First-principles data

At the ωB97M-V//r2SCAN+rVV10 level, the etch step (*O)3SiF + HF(g) + H2O(g) → (*O)2SiF2 + *OH + H2O(g) (HF breaking the Si-O back bond, with H2O as the proton's relay; biaxially strained by +4%) on α-cristobalite SiO2(101) with 4.9 ≡Si-OH per nm² (one OH per surface Si bearing it) (1.76 nm² supercell) (remark: not checked against measurements) shows an E_ads of both molecules together before reaction (negative if bound) of -1.25 eV, a net reaction energy including product desorption, relative to the separated reactants of -0.31 eV, an energy of the separated products relative to the separated reactants, at the most favourable site found of -0.46 eV, a ΔE_rxn (separated reactants → adsorbed products, before desorption) of -0.94 eV and an energy of the desorbed gaseous product relative to its adsorbed state of 0.63 eV.
At the HSE06-D3(BJ)//r2SCAN+rVV10 with a CCSD(T) cluster correction level, the etch step (*Si)Ge(OH)3 + H2O(g) + H2O(g) → *SiH + Ge(OH)4(g) + H2O(g) (H2O breaking the last Ge-Si back bond, with a second H2O as the proton's relay; once the site has reacted with 2 H2O) on Si0.5Ge0.5(100)-2×1 with one H saturating the dangling bond of each dimer atom (Ge site with initial Ge-O bond lengths of 1.78, 1.79 and 1.80 Å and Ge-Si of 2.40 Å, cleavage of the 2.40 Å bond, 1.22 nm² surface cell) (remark: not checked against measurements; one random arrangement of the alloy) shows an energy of co-adsorption of both molecules prior to reaction (exothermic negative) of -0.85 eV.
At the rev-vdW-DF2//r2SCAN+rVV10 level, the etch step (*NH)(*O)SiF2 + HF(g) + H2O(g) → (*NH)SiF3 + *OH + H2O(g) (HF breaking the Si-O back bond, with H2O as the proton's relay; once the site has reacted with 1 HF) on a-Si2N2O (1.7 NH2 nm⁻², 3.4 OH nm⁻², 3.4 NH nm⁻²) (reactive Si, pre-reaction bond lengths F 1.58, F 1.60, O 1.62, N 1.68 Å, 1.62 Å bond broken, 1.18 nm² supercell) (remark: not checked against measurements; one patch of a glass that a learned potential made; one site of one small amorphous model; the surface is metastable, as it has a lower form) shows an energy of co-adsorption of both molecules prior to reaction (exothermic negative) of -1.63 eV and a ΔE on going from isolated reactants to isolated products at the preferred site among those tested of -0.73 eV.
According to ωB97M-V//r2SCAN+rVV10, the etch step (*Si)2(*SiH)Si(OH) + HF(g) + HF(g) → (*Si)2(*SiH)SiF + HF(g) + H2O(g) (HF replacing OH, with a second HF as the proton's relay) on Si(100)-(2×1) with one OH and one H on each dimer, all OH on the same side of the dimer row (1.18 nm² supercell) (remark: not checked against measurements; the surface is metastable, as it has a lower form) has an E_ads of both molecules together before reaction (negative if bound) of -1.33 eV.
At the HSE06-D3(BJ)//r2SCAN+rVV10 level, the etch step (*Ge)2(*GeH)Ge(OH) + H2O(g) + H2O(g) → (*Ge)(*GeH)Ge(OH)2 + *GeH + H2O(g) (H2O breaking the Ge-Ge back bond, with a second H2O as the proton's relay) on Ge(100)-(2×1) surface with one OH and one H per dimer (all OH on the same side of the dimer row) (at the Ge that loses its 2.45 Å bond, starting from O at 1.80 Å and Ge at 2.44, 2.45, 2.52 Å, 1.28 nm² surface cell) (remark: not checked against measurements) shows an energy of co-adsorption of both molecules prior to reaction (exothermic negative) of -1.33 eV, an energy of the separated products relative to the separated reactants of 0.36 eV, a ΔE (separated reactants → adsorbed products) of -0.10 eV and an energy required to desorb the volatile reaction product of 0.46 eV.
According to r2SCAN+rVV10, the etch step (*N)2(*NH)SiF + HF(g) + HF(g) → (*N)(*NH)SiF2 + *NH + HF(g) (HF breaking the Si-N back bond (to *N), with a second HF as the proton's relay) on a-Si3N4 slab carrying 4.3 F and 4.3 NH per nm² of surface (1.16 nm² slab cell, reaction at the Si with starting bonds of 1.59 Å to F and 1.69, 1.80 and 1.84 Å to N, of which the 1.80 Å one is cleaved) (remark: not checked against measurements; one patch of a glass that a learned potential made; one site of one small amorphous model; the surface is metastable, as it has a lower form) has an energy of co-adsorption of both molecules prior to reaction (exothermic negative) of -1.18 eV and a ΔE on going from isolated reactants to isolated products at the preferred site among those tested of -2.29 eV.